First-principles data

According to hybrid DFT (HSE06), Mo<sub>2</sub>TiSe<sub>6</sub> (C2/m) (cell parameters taken from Zr<sub>2</sub>TiSe<sub>6</sub>) has a theoretical E<sub>g</sub> of 0.0 eV.